Simulation summary

- SiC [P6_3mc], He interstitial at the Si-core 30° basal Shockley partial dislocation, 4H polytype, Burgers vector 1/3⟨1-100⟩, line along ⟨11-20⟩, glide plane (0001), core structure: glide set, with its core atoms paired along the line, one defect per 12.3 Å of line: r²SCAN (remark: this method missed its lab check in Si) binding energy to the dislocation (positive if they attract, Fermi level 0.44 eV above the valence band) 0.63 eV, binding energy to the dislocation (positive if they attract, Fermi level 2.44 eV above the valence band) 0.63 eV
- Si [Fd-3m], interstitial Hf at the perfect 60° dislocation, Burgers vector 1/2⟨110⟩, line along ⟨110⟩, glide plane (111), core structure: glide set, with a 5/7 ring and its core atoms paired along the line, one defect per 15.4 Å of line: HSE06 on r²SCAN geometries (remark: the same calculation in r2SCAN missed its lab check) binding energy to the dislocation (positive if they attract, Fermi level 0.23 eV above the valence band) 1.36 eV, binding energy to the dislocation (positive if they attract, Fermi level 0.73 eV above the valence band) 1.50 eV